Simulation summary

When the (010) orthorhombic Pd5V surface [Cmmm] (17.1 Å thick layer) is calculated with HISS, the work function φ is 4.89 eV.
When a Sb substitutional on Te in monoclinic Pt2Se5TaTe [Cm] (1 out of 6) is calculated with rVV10, the ΔE_sub is 0.51 eV.
When the (101) surface of ZrNb4Mn5 [P4/mmm] (11.9 Å film) is calculated with PBEsol, the work function φ is 3.91 eV.
We ran LDA on monoclinic O4SiSr2 and found that its calculated electronic band gap is 4.43 eV.
We ran r2SCAN on the (11-20) trigonal BiCl6CsPb surface [P312] (11.0 Å thick layer) and found that its γ_surf is 0.15 J m-2.
When Fe substituting for Hg in montroydite (HgO) [Pnma] (1 in 16) is calculated with HSE06 (remark: doubtful: the moment doesn't fit the electron count, so bands are partly filled on this k-mesh), the calculated widest DOS gap near the Fermi level EF is 1.621 eV, the calculated occupied-unoccupied gap is 0.000 eV, the cell spin magnetic moment is 4.25 μ_B and the largest local spin magnetic moment μ_spin is 3.917 μ_B. When undoped HgO (Pnma) is measured, the band gap is 2.2 eV.
We ran r2SCAN on monoclinic LaRu2YZn [Cm] and found that its a is 9.421 Å, its cell length b is 5.695 Å and its c is 4.334 Å.
We ran r2SCAN on N substituting for O (site 1 of 3) in CsNbP2O8 [C2/m] (1 in 24) and found that its a is 8.853 Å, its cell length b is 5.253 Å, its c is 8.836 Å, its average nearest-neighbor distance at the doped site is 1.619 Å and its volume change per atom is 0.868 %.
We ran r2SCAN on a Bi substitutional on Sn in a sheet of S4SnTe (1 out of 12) and found that its work function φ is 6.22 eV.
When TiTaNb2C3 [R3m] is calculated with AM05, the mean density of states in a window of roughly ±0.4 eV centred on EF is 0.465 states/eV per atom.
When orthorhombic Cu2Ni2RhTa [Imm2] is calculated with r²SCAN+rVV10, the ΔHf is -0.21 eV per atom.
When a (010) film of MnFe6Al5 (about 12 Å thick ({110} on the underlying cubic axes), with Sn for the outermost Al) is calculated with LDA, the net magnetic moment μ is 0.53 μB/atom.
When monoclinic As4Ba2In2Sr [C2/m] is calculated with PBEsol, the ΔHf is -0.85 eV per atom.
When triclinic Bi2Sb4Se9 [P-1] is calculated with HSE06+D3, the mean atomic volume is 27.9 Å^3/atom.
We ran TASK on a neutral Te-on-Se antisite in a sheet of Pt3TeS4Se (36-atom cell) (remark: doubtful) and found that its valence band maximum below the vacuum level is 5.40 eV.
We ran HSE06 on tetragonal AgSc2Zn [P4/mmm] and found that its mean density of states in a window of roughly ±0.4 eV centred on EF is 0.542 states/eV per atom.
When the (10-10) hexagonal AuMg3Pd2Sc3 surface [P-62m] (6.2 Å thick layer) is calculated with r2SCAN, the ⟨dNN⟩ is 2.679 Å, the film thickness t from the outermost nuclear positions is 4.618 Å and the smallest interatomic separation is 2.628 Å.
We ran MS-B86bl on Na2LiRhH6 [Fm-3m] (remark: doubtful: it includes the strain energy of another functional's geometry) and found that its ΔHf is -0.32 eV per atom.
When monoclinic C5HfNb2Si2 [Cm] is calculated with r2SCAN, the a is 5.695 Å, the cell length b is 3.289 Å and the c is 14.04 Å.
We ran PBEsol+D3(BJ) on monoclinic S2SeZn3 [Pm] and found that its calculated widest DOS gap near the Fermi level EF is 1.562 eV and its calculated occupied-unoccupied gap is 1.562 eV.
We ran r²SCAN+rVV10 on Cl substituting for S (next to 2 Cd and 2 Zn) in Cd3Zn3S2Se4 [Pm] (1 in 4) and found that its ΔE_sub is 1.16 eV.
We ran r2SCAN on a neutral Ga-site vacancy (next to 1 N) in trigonal AsGa2InN2 [P3m1] (24-atom supercell) and found that its mean density of states in a window of roughly ±0.4 eV centred on EF is 0.173 states/eV per atom.
We ran PBEsol+DMFT on orthorhombic Si4Ta3Ti [Cmc2_1] and found that its calculated electronic band gap is 0.00 eV.
We ran r2SCAN on an Y substitutional on Sr (9-fold site) in tetragonal Nb3O10Sr4 [I4/mmm] (1 out of 8) and found that its ΔE_sub is 0.96 eV.
We ran HSE06 on a N substitutional on C in hexagonal AlCTaTi [P-6m2] (1 out of 8) and found that its ΔE_sub is -1.03 eV.
We ran PBEsol on a Zr substitutional on Sn in yuanjiangite (AuSn) (1 out of 16) and found that its mean density of states in a window of roughly ±0.4 eV centred on EF is 0.418 states/eV per atom.
We ran r2SCAN on a Cu substitutional on Ir in tetragonal GeIrNi2 [P4/mmm] (1 out of 8) and found that its mean density of states in a window of roughly ±0.4 eV centred on EF is 0.720 states/eV per atom.
We ran TM on a Cd substitutional on Zn in hexagonal C2Nb4SnZn [P-6m2] (1 out of 4) (remark: doubtful: it includes the strain energy of another functional's geometry) and found that its ΔE_sub is 0.19 eV.
When the (110) tetragonal BeGeN2 surface [I-42d] (5.9 Å thick layer) is calculated with LDA (remark: doubtful: it includes the strain energy of another functional's geometry), the γ_surf is 2.69 J m-2.
When a Sn substitutional on Al in orthorhombic Al2Pd5Y [Fmmm] (1 out of 8) is calculated with rev-vdW-DF2, the mean density of states in a window of roughly ±0.4 eV centred on EF is 0.264 states/eV per atom.
When a Bi substitutional on Ge (site 1 of 2) in trigonal GePt2 [P31m] (1 out of 18) is calculated with HSE06, the mean density of states in a window of roughly ±0.4 eV centred on EF is 0.140 states/eV per atom.
When tetragonal N4Nb4TaV3Zr4 [I4mm] is calculated with SevenNet-l3i5 (machine-learned potential), the bulk modulus is 184 GPa.